polar orthorhombic HfO₂ (space group 29) with a cation-site Ce fraction of 6.25%, (001) film, -1% biaxial strain, Hf₃₀Ce₂O₆₄ SQS cell, single domain, axis 1 = long axis, axis 3 ∥ P (fluorite reference)
functional: DFT (LDA)
remark: not checked against measurements
piezoelectric constant e33: -1.30 C/m²
piezoelectric constant e31: -0.93 C/m²
piezoelectric constant e32: -1.36 C/m²
piezoelectric constant e15: -0.02 C/m²
piezoelectric constant e24: 0.79 C/m²

vacancy-compensated La-doped Pca2₁ ZrO₂, La on 6.25% of cation sites and vacancies on 1.56% of O sites, (001) film, +1% biaxial strain, Zr₃₀La₂O₆₃ SQS cell, single domain, axis 1 = long axis, axis 3 ∥ P (fluorite reference)
functional: DFT (LDA)
remark: not checked against measurements
piezoelectric constant e33: -2.04 C/m²
piezoelectric constant e31: -1.54 C/m²
piezoelectric constant e32: -1.76 C/m²
piezoelectric constant e15: -0.30 C/m²
piezoelectric constant e24: 0.66 C/m²

wurtzite GaN carrying Zn on the cation sublattice at 8.33% site occupancy and O on the anion sublattice at 8.33% site occupancy, fully relaxed, single Ga₄₄Zn₄N₄₄O₄ SQS, single domain
functional: DFT (LDA)
remark: not checked against measurements
piezoelectric constant e33: 0.84 C/m²
piezoelectric constant e31: -0.47 C/m²
piezoelectric constant e15: -0.32 C/m²
piezoelectric constant e31,f of a clamped film: -0.69 C/m²

Li-Zr co-doped wurtzite GaN with 12.5% Li and 25% Zr on the cation sites, fully relaxed, single Ga₃₀Zr₁₂Li₆N₄₈ SQS, single domain
functional: DFT-PBEsol
remark: not checked against measurements
piezoelectric constant e33: 2.87 C/m²
piezoelectric constant e31: -0.53 C/m²
piezoelectric constant e15: -0.22 C/m²
piezoelectric constant e31,f of a clamped film: -2.36 C/m²

B-Lu co-doped wurtzite AlN with 4.17% B and 4.17% Lu on the cation sites, fully relaxed, single Al₄₄B₂Lu₂N₄₈ SQS, single domain
functional: r²SCAN+rVV10
remark: not checked against measurements
piezoelectric constant e33: 1.52 C/m²
piezoelectric constant e31: -0.57 C/m²
piezoelectric constant e15: -0.29 C/m²
piezoelectric constant e31,f of a clamped film: -1.05 C/m²

Mg-Hf co-doped wurtzite GaN with 4.17% Mg and 4.17% Hf on the cation sites, fully relaxed, single Ga₄₄Mg₂Hf₂N₄₈ SQS, single domain
functional: DFT (LDA)
remark: not checked against measurements
piezoelectric constant e33: 0.96 C/m²
piezoelectric constant e31: -0.48 C/m²
piezoelectric constant e15: -0.32 C/m²
piezoelectric constant e31,f of a clamped film: -0.76 C/m²

Ge-doped, O-deficient polar orthorhombic Pca2_1 ZrO₂ with Ge on 3.12% of cation sites and uncompensated vacancies on 1.56% of O sites, zero stress, single Zr₃₁GeO₆₃ SQS, single domain, axis 1 ∥ long axis, axis 3 ∥ P (fluorite reference)
functional: DFT (LDA)
remark: not checked against measurements
piezoelectric constant e33: -1.80 C/m²
piezoelectric constant e31: -1.18 C/m²
piezoelectric constant e32: -1.78 C/m²
piezoelectric constant e15: -0.36 C/m²
piezoelectric constant e24: 0.76 C/m²

polar orthorhombic (Pca21) ZrO2 with Sr on 3.12% of the cation sites and compensating vacancies on 1.56% of the O sites, (001) film at -3% biaxial strain, one quasi-random Zr31SrO63 cell, single domain, axis 1 the long one and 3 along the polarization as counted from fluorite
functional: DFT-PBEsol
remark: not checked against measurements; functionals disagree widely
piezoelectric constant e33: -0.64 C/m²

wurtzite-type Al₀.₇₅Sc₀.₂₅N with gadolinium substituted on 2.08% of the cation sites, fully relaxed, single Al₃₅Sc₁₂GdN₄₈ SQS, single domain
functional: DFT-r2SCAN
remark: not checked against measurements
piezoelectric constant e33: 2.14 C/m²
piezoelectric constant e31: -0.67 C/m²
piezoelectric constant e15: -0.28 C/m²
piezoelectric constant e31,f of a clamped film: -1.76 C/m²

polar orthorhombic (Pca21) ZrO2 with N on 3.12% of the anion sites and H on 3.12% of the anion sites, 0 GPa, relaxed Zr₃₂O₆₀N₂H₂ supercell, single domain, 1-axis on the long axis, 3-axis on the polarization vector as defined from cubic fluorite
functional: r²SCAN+rVV10
remark: not checked against measurements
piezoelectric constant e33: -1.23 C/m²
piezoelectric constant e31: -1.46 C/m²
piezoelectric constant e32: -1.75 C/m²
piezoelectric constant e15: -0.21 C/m²
piezoelectric constant e24: 0.66 C/m²

wurtzite-type GaN with lanthanum substituted on 33.3% of the cation sites, (0001)-oriented film at -3% biaxial strain, single Ga₃₂La₁₆N₄₈ special quasirandom structure, monodomain
functional: DFT (LDA)
remark: not checked against measurements; functionals disagree widely
piezoelectric constant e33: -0.02 C/m²

wurtzite AlN with B on 12.5% of the cation sites and Gd on 12.5% of the cation sites, stress-free, one quasi-random Al36B6Gd6N48 cell, single domain
functional: DFT (LDA)
remark: not checked against measurements
piezoelectric constant e33: 1.56 C/m²
piezoelectric constant e31: -0.65 C/m²
piezoelectric constant e15: -0.50 C/m²
piezoelectric constant e31,f of a clamped film: -1.39 C/m²

wurtzite AlN with Y on 33.3% of the cation sites, (0001) film at +2% biaxial strain, one quasi-random Al32Y16N48 cell, single domain
functional: r²SCAN+rVV10
remark: not checked against measurements
piezoelectric constant e33: 2.37 C/m²
piezoelectric constant e31: -0.67 C/m²
piezoelectric constant e15: -0.27 C/m²
piezoelectric constant e31,f of a clamped film: -1.97 C/m²

polar orthorhombic ZrO₂ (space group 29) with a cation-site Ti fraction of 6.25%, (001) film, 0% biaxial strain, Zr₃₀Ti₂O₆₄ SQS cell, single domain, axis 1 = long axis, axis 3 ∥ P (fluorite reference)
functional: DFT-r2SCAN
remark: not checked against measurements
piezoelectric constant e33: -1.94 C/m²
piezoelectric constant e31: -3.11 C/m²
piezoelectric constant e32: -2.51 C/m²
piezoelectric constant e15: -0.51 C/m²
piezoelectric constant e24: 0.66 C/m²

wurtzite-type GaN with lutetium substituted on 8.33% of the cation sites, (0001)-oriented film at +3% biaxial strain, single Ga₄₄Lu₄N₄₈ special quasirandom structure, monodomain
functional: r²SCAN+rVV10
remark: not checked against measurements
piezoelectric constant e33: 1.55 C/m²
piezoelectric constant e31: -0.25 C/m²
piezoelectric constant e15: -0.13 C/m²
piezoelectric constant e31,f of a clamped film: -0.76 C/m²

hexagonal wurtzite Zn₀.₆₇Mg₀.₃₃O with 8.33% anion-site Se doping, fully relaxed, single Zn₃₂Mg₁₆O₄₄Se₄ SQS, single domain
functional: DFT (LDA)
remark: not checked against measurements
piezoelectric constant e33: 1.41 C/m²
piezoelectric constant e31: -0.59 C/m²
piezoelectric constant e15: -0.47 C/m²
piezoelectric constant e31,f of a clamped film: -1.33 C/m²